Crystal & Space group & System & Method & Remark & Result \\
\hline
gaseous WCl5(OMe2) & - & name: pentachloro(dimethyl ether)tungsten & ωB97X-D3(BJ) & - & maximum Hirshfeld spin population on a single Cl atom 0.08; Hirshfeld spin population on the dimethyl ether ligand 0.02 \\
the transition state of the gas-phase protolysis RhCl(PF3)2 + HCOOH → Rh(HCOO)(PF3)2 + HCl & - & singlet path & ωB97X-D3(BJ) & - & absolute value of the imaginary frequency 241 cm-1; sum of Hirshfeld atomic charges Σq over the fragment from reactant 1 0.15 e \\
gaseous GeCl3(NMe2) & - & name: trichloro(dimethylamino)germane & r2SCAN-D4//ωB97X-D3(BJ) & not checked against measurements & IP_vert 8.91 eV; adiabatic IP 8.22 eV; AEA 1.55 eV; vertical photodetachment energy of the anion 2.99 eV \\
bixbyite indium(III) oxide & - & hydrogen–oxygen complex (H$_\text{i}$–O$_\text{i}$), charge +1, atom: In with 7 O at 2.12 to 2.35 Å, 2.2 Å from the defect & HSE06 ΔSCF on r2SCAN geometries & such values missed their lab check, which had only other elements & In 3d BE shift referenced to the same crystallographic site in the pristine host 0.74 eV; ΔE$_{B}$(In 3d) relative to the perfect-crystal In site average 0.76 eV \\
gas-phase EI fragmentation ZrOCl + e⁻ → [ZrCl]⁺ + O + 2e⁻ & - & - & PBE0-D3(BJ)//ωB97X-D3(BJ) & not checked against measurements & E$_{th}$ (thermochemical, 0 K) 14.26 eV \\
otherwise Cl-covered Ge(001)-2×1 & - & reaction PH3(g) → PH2* + H* (dissociative adsorption) at the two atoms of one dimer (bare Ge and bare Ge), 2.56 nm² cell & r2SCAN+rVV10 & this method missed its lab check on barriers & activation barrier relative to the adsorbed state 1.02 eV; transition-state energy relative to the separated reactants -0.48 eV; reverse activation energy 1.29 eV \\
near-interface oxygen vacancy in a-Al$_{2}$O$_{3}$/a-InGaZn$_{4}$O$_{7}$ & - & distance to interface 2 = 3.9 Å, in a-Al$_{2}$O$_{3}$, Al coordination number 4 & hybrid DFT (HSE06) & one site in one model; a nearby site is lower; a lower state of another sort isn't counted; a lower structure may be missing; this method missed its lab check & effective correlation energy U (negative for negative-U behavior), charge state +1 -0.65 eV \\
cyclo[CH(SiI$_{3}$)CHCHCHCH] on Si-terminated tetragonal MoSi$_{2}$(112) & - & - & detailed balance with unit sticking on optB88-vdW//rev-vdW-DF2 & the same calculation in rev-vdW-DF2 missed its lab check on binding energies & log10 k$_{des}$ (s⁻¹) at 200 °C -3.2; log10 k$_{des}$ (s⁻¹) at 300 °C 0.8; log10 k$_{des}$ (s⁻¹) at 400 °C 3.6 \\
GaN, layered hexagonal, buckling suppressed by constraint, B dopant on 16.7% of cation sites & - & film constrained in plane to the (0001) net of the wurtzite phase, equibiaxial strain -1%, alloy modeled by one Ga$_{40}$B$_{8}$N$_{48}$ SQS & r2SCAN+rVV10 & not checked against measurements & ΔE relative to the wurtzite film 438.2 meV per formula unit \\
the aqueous cleavage of the Si-H bond of SiF3-H by HF & - & 3 further explicit waters, etchant at 1 mol/L, associative path & r2SCAN-D4/SMD//B3LYP-D4 & this method missed its lab check; in ωB97M-V/SMD it lies below a neighboring minimum, so is no barrier from that side & ΔG(separated reactants → TS1) for Si-F formation with 2 H transfers at 25 °C 20.4 kJ mol⁻¹ \\
bare Co(0001) versus amorphous SiO2 with 4.1 OH per nm² & - & initial uptake of tricarbonyl(trimethylenemethane)ruthenium after the inhibitor aniline (100 Pa; a layer with a one-molecule gap in each cell wherever it stays), precursor at 10 Pa & transition-state theory on optB88-vdW//r2SCAN+rVV10 (no better than guessing on published processes) & r2SCAN+rVV10 missed its lab check on sticking probabilities; first steps on ideal surfaces, not a film's selectivity; one patch of a glass that a learned potential made; the reference surface relaxed to a lower form; the slab has a lower form; this approach missed its lab check on selectivity; uptake on Co(0001) is rough & log10 of the ratio of the uptake rate on Co(0001) to that on SiO$_{2}$ at 150 °C 4.6 \\
NH$_{2}$ adsorbed on a clean amorphous InGaZnO$_{4}$ surface & - & adsorbed as the whole molecule, 0.86 per square nanometre & RPBE-D3//r2SCAN+rVV10 & not checked against measurements; the gap nearly closes, so it's sensitive to the cell and method; one small patch, and a learned potential made the glass & adsorption energy E$_{ads}$ (negative = exothermic) -1.50 eV \\
gas-phase silylation ScCp3 + SiH4 → Sc(SiH3)Cp2 + CpH & - & - & ωB97X-D3(BJ) & - & entropy of activation at 298 K with respect to the free reactants (singlet channel, 1 bar standard state) -140.5 J/(mol K); ZPVE term in the enthalpy barrier for the singlet channel with respect to infinitely separated reactants 0.5 kJ mol⁻¹ \\
the gas-phase ligand exchange WO2Cl2 + BH3 → WH(O)2Cl + BH2Cl & - & - & r2SCAN-D4//ωB97X-D3(BJ) & not checked against measurements & Δ$_{r}$H(298 K) 35.1 kJ mol⁻¹ \\
NiAl (nickel monoaluminide) & #221 & V_Ni–C complex, C adjacent to 1 Ni and 4 Al & DFT (r2SCAN) & rough, from a coarse k-mesh & relaxation volume 2.3 Å^3 \\
Hf(OtBu)4 adsorbed on TiN(111), with a full layer of O in the places of the next N, and H on one O in three & - & coverage 0.62 per nm², intact & r2SCAN+rVV10 & an idealized termination; at best metastable, as a reacted form is lower in r2SCAN+rVV10 & substrate deformation energy E$_{def}$,sub 0.87 eV; molecular deformation energy on adsorption 1.75 eV; interaction energy between the deformed adsorbate and the deformed surface -4.33 eV; ΔE$_{c}$,nl on adsorption (nonlocal dispersion term) -1.34 eV \\
Cu (copper) & #225 & randomly distributed P_Cu substitutional defects, concentration of 2.9 per 100 host sites & DFT-PBEsol & - & root-mean-square displacement of atoms from their ideal lattice positions 0.03 Å; largest principal strain against the perfect crystal at equal volume (in any cell, uncertain by up to 2 points) 0.8 % \\
a parallel bilayer of WSe2 in AbA BcB stacking & - & at +2% biaxial strain, sites lettered from the bottom, anions in capitals & DFT (LDA) & not checked against measurements & computed band gap 1.1 eV \\
Si-O bond breaking by HF(aq) in a cluster model of HSQ (SiH(OH)$_{2}$-OSiH$_{3}$) & - & 3 additional explicit water molecules, 1 M etchant, associative mechanism & r2SCAN-D4/SMD//B3LYP-D4 & this method missed its lab check & Gibbs free energy of activation ΔG‡ at 25 °C for the greatest climb from the reactants or any previously reached minimum 47.7 kJ mol⁻¹; log₁₀(k$_{TST}$/s⁻¹) per bond (25 °C, [etchant] = 1 M) 4.4 \\
substitutional In at the Ni site 3.8 Å below the Si-terminated NiSi$_{2}$(111) surface & - & - & rev-vdW-DF2 & metastable, as a structure with a displaced host atom lies over 1 eV lower & signed vertical distance of In above the clean slab's top atoms -3.56 Å; In displacement from the ideal lattice site 0.25 Å; In–Si NN distance 2.61 Å; Bader charge of the indium atom 0.05 e; largest shift in a host atom's position 0.62 Å \\
a-InGaZnO (In:Ga:Zn = 2:2:1) & - & O atom (bonded to 2 In, 1 Ga and 1 Zn at 1.88 to 2.23 Å), pristine structure from quench run 5 & HSE06 on r2SCAN geometries & such values missed their lab check; a learned potential made the glass & ¹⁷O quadrupolar coupling constant C_Q 2.29 MHz \\
H$_{3}$O⁺-assisted hydrolysis of Hf(OH)$_{3}$–OHf(OH)$_{3}$ (a cluster mimicking HfO$_{2}$) at the Hf–O bond in water & - & 1 further explicit water, etchant at 1 mol/L, hydrolysis & LC-ωPBE-D3(BJ)/SMD//B3LYP-D4 & this method missed its lab check; includes the metal's uptake of water; the metal may hold too few waters; with so few waters the separated reactants lie too high, so the etchant seems too reactive; forms with a further bridge, which can be much lower, were left out & G(reactant complex) − G(separated reactants) at 25 °C -82.1 kJ mol⁻¹; ΔG‡ (Hf–O cleavage, 25 °C, vs. separated reactants) -25.0 kJ mol⁻¹; product-complex free energy at 25 °C, referenced to the free reactants -30.0 kJ mol⁻¹ \\
N dangling bond (backed by two Si) near the interface of SiO2 on Si3N4 (model 2) & - & distance from interface 2 into the amorphous Si$_{3}$N$_{4}$: 1.2 Å & DFT (r2SCAN) & one site in one model; the same calculation in HSE06 missed its lab check & effective correlation energy U (negative for negative-U behavior), charge state 0 1.64 eV \\
α-cristobalite SiO2(101) with 4.9 single silanols per nm² & - & reaction O-Sn(NMe2)3* + O → O-Sn(NMe2)2(NMeCH2)* + OH (hydrogen abstraction by a radical; following O-H* + Sn(NMe2)4 → O-Sn(NMe2)3* + HNMe2; the grafted Sn is bonded to one O of the surface), 1.63 nm² cell & rev-vdW-DF2//r2SCAN+rVV10 & not checked against measurements; other bonds change too & energy of reaction between isolated reactants and isolated products -1.43 eV \\